Simulation summary

- IrTe6Br3 [R-3c]: hybrid DFT (HSE06) theoretical Eg 1.7 eV
- LiVF3 [Pmn21]: r2SCAN+U cell volume per atom 11 A^3/atom
- Ba2Mn2O5 [Pbam]: r2SCAN+U+rVV10 max. atomic moment 3.22 Bohr magnetons, μ0M 0.00 T, min(E_non-FM) − EFM -23.8 meV per magnetic atom
- CsTlTa2O6 [Imma]: hybrid DFT (HSE06) theoretical direct gap Eg^dir 2.38 eV
- Na3BiO3 [R-3]: DFT (PBE) magnetization M 0.0 μB/atom
- EuBeSiO4 [I-4]: DFT (r2SCAN) cell volume per atom 12 A^3/atom
- V3TeI7 [Cm]: r2SCAN+U+rVV10 cell volume per atom 33 A^3/atom
- PbFCl-type LaSF: DFT (r2SCAN) magnetization M 0.0 μB/atom
- O3-NaCrO2, start: HSE06: DFT (HSE06) HSE06 generalized Kohn–Sham gap underlying the G₀W₀ calculation 4.91 eV
- CrTiO4 [Pmmm]: r2SCAN+U (remark: the magnetic order is undecided) max. atomic moment 1.99 Bohr magnetons, μ0M 0.39 T, unsigned degree of spin polarisation at EF 100 %, min(E_non-FM) − EFM 3 meV per magnetic atom
- Tl3VI6 [R3]: a learned potential, harmonic, on a structure that the potential relaxed and DFT didn't lowest zone-center optical phonon frequency (MLIP, imaginary shown as negative) 26 cm^-1, ω_max(Γ) (MLIP, no LO-TO splitting) 202 cm^-1, MLIP-predicted frequency of the softest cell-doubling mode (negative for an unstable mode) 5 cm^-1, imaginary soft-mode frequency from an ML potential (most negative value, 0 if none) -7 cm^-1, upper limit of the phonon spectrum predicted by an ML potential 223 cm^-1
- V3O7 [Cc]: r2SCAN+U ρ 4.36 g/cm³ [lab value: V3O7 (C2/c): density = 3.58 g/cm³]
- Ca2Cu2O5 [Cmcm]: DFT (r2SCAN) magnetization M 0.0 μB/atom
- CsBiF6 [Fm-3m]: DFT (r2SCAN) modulus of elasticity in shear 3 GPa, Young's modulus E 9 GPa
- Th2ZrO6 [Immm]: DFT (r2SCAN) ρ 8.96 g/cm³, energy above the convex hull of competing phases 91 meV atom⁻¹, cohesive energy (E_coh) 7.80 eV atom⁻¹
- Hf2V3Al [P63/mmc]: DFT (PBE) magnetization M 0.0 μB/atom
- CsKSn2I6 [Cm]: r2SCAN+rVV10 magnetization M 0.0 μB/atom
- ordered Rb0.5Na2.5As [P3m1]: hybrid DFT (HSE06) theoretical Eg 0.4 eV
- LiLa2FeO6 [P21/c]: DFT (PBE) theoretical Eg 1.1 eV
- Ca3In2Te4 [P-3m1]: DFT (r2SCAN) ρ 4.87 g/cm³, cohesive energy (E_coh) 3.59 eV atom⁻¹
- Co2CrCl6 [C2/m]: r2SCAN+U+rVV10 (remark: the magnetic order is undecided) max. atomic moment 3.47 Bohr magnetons, min(E_non-FM) − EFM -2 meV per magnetic atom
- Fe2OF4 [P2/m]: r2SCAN+U max. atomic moment 3.95 Bohr magnetons, min(E_non-FM) − EFM -194 meV per magnetic atom
- LaIrGe2 [Cmcm]: DFT (r2SCAN) ΔEf -0.9 eV atom⁻¹
- Ti4Ta2Ni7 [R-3m]: DFT (r2SCAN) (remark: the magnetic order is undecided) magnetization M 0.0 μB/atom